Simulation summary

Within MS1, ScZrPtPd (F-43m) is found to have a density of states within about 0.2 eV of the Fermi energy of 0.772 states/eV per atom and a Fermi velocity averaged over the Fermi surface of 4.702 10⁵ m/s. Sr2RuTlO6 (C2/m, No. 12) was studied in HISS (remark: not the ground state), where its theoretical widest band gap in the vicinity of the Fermi level equals 2.563 eV, its theoretical HOMO-LUMO gap equals 2.563 eV and its highest spin moment of any atom equals 1.956 μ_B. A neutral vacant H site (site 4 of 4) in AgCN4H4 (P-1, No. 2) (40-atom cell) was studied in rVV10, where its total spin moment per cell equals 1 μ_B. Within GGA-PBEsol, the (110) surface of IrRhGe4 (I41/amd) (6.2 Å film) is found to have a surface formation energy of 1.15 J/m^2. A P substitutional on Ru in K2NiF4-type distrontium ruthenate (1 in 5) was studied in HSE12 (remark: doubtful: the average over energy may be far from the value at the Fermi level itself, and can even change the other way), where its density of states within about 0.4 eV of the Fermi energy equals 0.110 states/eV per atom. Within optPBE-vdW, SrMg3SnN4 (010) (Cm, No. 8) (5.2 Å film) (remark: doubtful: it includes the strain energy of another functional's geometry) is found to have a surface formation energy of 1.63 J/m^2. The (100) surface of Cu5GaAl2 (I4/mmm) (6.3 Å film) was studied in HSE (remark: doubtful: it includes the strain energy of another functional's geometry), where its surface formation energy equals 1.11 J/m^2. Within HSE, a neutral Cu antisite on the Al site (next to 6 Al, 3 Co and 3 Cu) in CoCuAl4 (P3m1, No. 156) (24-atom cell) (remark: doubtful) is found to have a total spin moment per cell of 6.515 μ_B. Within GGA-PBEsol, ZrCoGe (P4/nmm, No. 129) is found to have a lattice parameter along the a axis of 3.785 Å, a lattice constant c of 6.386 Å, a crystal density of 8.088 g/cm^3, an average nearest-neighbor distance of 2.511 Å and an average bond length from Co to its 12 closest atoms of 2.622 Å. A neutral O interstitial in HfCo6As4 (P-6m2) (33-atom cell) was studied in HSE, where its density of states within about 0.4 eV of the Fermi energy equals 0.443 states/eV per atom. Within r²SCAN, a neutral Ga antisite on the Bi site in BiGaO3 (Cm, No. 8) (30-atom cell) is found to have a theoretical widest band gap in the vicinity of the Fermi level of 3.167 eV and a theoretical HOMO-LUMO gap of 3.167 eV. ordered ZnSn0.5Si0.5N2 (110) (Pmn21, No. 31) (8.4 Å film) was studied in HSE, where its theoretical bandgap equals 1.83 eV. Within r²SCAN, CaRhAsF (P4/nmm, No. 129) is found to have a lattice parameter along the a axis of 4.023 Å, a lattice constant c of 8.190 Å, a crystal density of 5.937 g/cm^3, an average nearest-neighbor distance of 2.400 Å and a smallest interatomic separation of 2.364 Å. ordered InTe0.4Se0.2S0.4 (R-3m, No. 166) was studied in r²SCAN (remark: doubtful), where its density of states within about 0.2 eV of the Fermi energy equals 0.352 states/eV per atom. PdNi2Al3 (P4/mmm, No. 123) was studied in MACE-MPA-0 (machine-learned potential), where its average volume per atom equals 12.8 Å³ per atom. Fe3Pd5 (110) (P4/mmm, No. 123) (5.7 Å film) was studied in r²SCAN, where its magnetic moment equals 1.44 μB/atom. Within HSE, In substituting for Al (next to 10 Al and 3 Co) in Co2Al5 (P63/mmc) (1 in 20) is found to have a density of states within about 0.4 eV of the Fermi energy of 0.154 states/eV per atom. A neutral vacant Ag site (site 1 of 3) in Ba2Ag4Zn3Ga (P-4m2, No. 115) (30-atom cell, from the pure elements) was studied in r2SCAN+SOC, where its formation energy equals 0.58 eV. Within SCAN+rVV10, the (100) surface of K2NaI3 (Immm) (4.8 Å film) (remark: doubtful: it includes the strain energy of another functional's geometry) is found to have a surface formation energy of 0.21 J/m^2. Within HSE, Sr2MgGa3Sn4 (C222, No. 21) is found to have a density of states within about 0.4 eV of the Fermi energy of 0.305 states/eV per atom. Within PBEsol+DMFT, Cl substituting for S in WMoSSe3 (R3m) (1 in 4) is found to have a largest screened d-shell local moment in the paramagnetic phase of 0.206 μ_B and a maximum instantaneous local moment of a d shell of 1.782 μ_B. Ni3Sn2Sb (Cmcm) was studied in GGA-PBEsol, where its average volume per atom equals 16.7 Å³ per atom. Within r²SCAN, Cd substituting for Ga in Ti4NiGaN2 (P-6m2) (1 in 4) is found to have a substitutional energy of 1.36 eV. FeNi2 (110) (I4/mmm, No. 139) (8.7 Å film) was studied in r2SCAN+rVV10, where its vacuum work function equals 4.78 eV.